{"compound": "bare TaN(100) (cubic, distorted)", "system": "reaction C2H3O2* → CH3* + CO2 at a full inhibitor layer of acetic acid (bound by AcOH → C2H3O2* + ½ H2; 5.2 per nm²), 1.54 nm² cell", "method": "transition-state theory on optB88-vdW//r2SCAN+rVV10", "remark": "r2SCAN+rVV10 missed its lab check on layers' densities and losses; a higher saddle may lie on the way; the ideal slab's distortion is peculiar to this cell; with estimated vibrations", "Arrhenius Ea,fwd at 250 °C [eV]": 2.65, "log10 of the forward rate constant in s⁻¹ at 250 °C": -12.0, "log kb (base 10, backward reaction, s⁻¹) at 250 °C": 6.6}
{"compound": "amorphous HfO2 with 6.7 OH per nm²", "system": "reaction C2H5S2* + H* → ethanedithiol at a full inhibitor layer of 1,2-ethanedithiol (bound by ethanedithiol + OH* → C2H5S2* + H2O; 3.3 per nm²), 1.19 nm² cell", "method": "transition-state theory on HSE06-D3(BJ)//r2SCAN+rVV10", "remark": "r2SCAN+rVV10 missed its lab check on layers' densities and losses; one patch of a glass that a learned potential made", "Arrhenius Ea,fwd at 250 °C [eV]": 0.82, "log10 of the forward rate constant in s⁻¹ at 250 °C": 5.8, "log kb (base 10, backward reaction, s⁻¹) at 250 °C": 11.4, "activation energy from the local Arrhenius slope for gaseous product desorption at 250 °C [eV]": 1.25, "common logarithm of k_des in s⁻¹ for the volatile product at 250 °C": 5.1}
{"compound": "clean (110) facet of Mo", "system": "reaction C3H4F3S* → C3H4F3* + S* at a full inhibitor layer of CF3C2H4SH (bound by CF3C2H4SH → C3H4SF3* + ½ H2; 5.9 per nm²), 1.54 nm² cell", "method": "transition-state theory on r2SCAN+rVV10", "remark": "this method missed its lab check on layers' densities and losses; the top and products are at different molecules of the layer; with estimated vibrations", "Arrhenius Ea,fwd at 250 °C [eV]": 0.69, "log10(A/s⁻¹) for the forward reaction at 250 °C": 13.5, "log10 of the forward rate constant in s⁻¹ at 250 °C": 6.8, "log10(forward TOF / s⁻¹) at 250 °C, without the back reaction": 6.8}
{"compound": "clean TiN (100) facet", "system": "reaction C6H18NSi2* → CH3* + C5H15NSi2* at a full inhibitor layer of hexamethyldisilazane (bound by SiMe3(NHSiMe3) → Si2C6H18N* + ½ H2; 1.7 per nm²), 1.78 nm² cell", "method": "transition-state theory on optB88-vdW//r2SCAN+rVV10", "remark": "r2SCAN+rVV10 missed its lab check on layers' densities and losses; an unconfirmed saddle; the saddle may be that of another motion; with estimated vibrations", "Arrhenius Ea,fwd at 250 °C [eV]": 1.68, "log10 of the forward rate constant in s⁻¹ at 250 °C": -2.7, "log10(forward TOF / s⁻¹) at 250 °C, without the back reaction": -2.7}
{"compound": "clean (0001) facet of Co", "system": "reaction C5H14NSi* → CH3* + C4H11NSi* at a full inhibitor layer of (dimethylamino)trimethylsilane (bound by SiMe3(NMe2) → SiC5H14N* + ½ H2; 2.0 per nm²), 1.47 nm² cell", "method": "transition-state theory on rev-vdW-DF2//r2SCAN+rVV10", "remark": "r2SCAN+rVV10 missed its lab check on layers' densities and losses; with estimated vibrations", "Arrhenius Ea,fwd at 250 °C [eV]": 0.89, "log10 of the forward rate constant in s⁻¹ at 250 °C": 3.9, "log10(forward TOF / s⁻¹) at 250 °C, without the back reaction": 3.9}
{"compound": "bare Cu(100)", "system": "reaction C4H9S* → C4H9* + S* at a full inhibitor layer of butanethiol (bound by BuSH → C4H9S* + ½ H2; 5.9 per nm²), 1.01 nm² cell", "method": "transition-state theory on optB88-vdW//r2SCAN+rVV10", "remark": "r2SCAN+rVV10 missed its lab check on layers' densities and losses; with estimated vibrations", "Arrhenius Ea,fwd at 250 °C [eV]": 0.86, "log10 of the forward rate constant in s⁻¹ at 250 °C": 5.2, "log10(forward TOF / s⁻¹) at 250 °C, without the back reaction": 5.2}
{"compound": "clean (111) facet of Pt", "system": "reaction C4H9S* → C4H9* + S* at a full inhibitor layer of butanethiol (bound by BuSH → C4H9S* + ½ H2; 5.4 per nm²), 1.67 nm² cell", "method": "transition-state theory on rev-vdW-DF2//r2SCAN+rVV10", "remark": "r2SCAN+rVV10 missed its lab check on layers' densities and losses; the reference surface relaxed to a lower form; with estimated vibrations", "Arrhenius Ea,fwd at 250 °C [eV]": 0.69, "log10 of the forward rate constant in s⁻¹ at 250 °C": 6.3, "log10(forward TOF / s⁻¹) at 250 °C, without the back reaction": 6.3}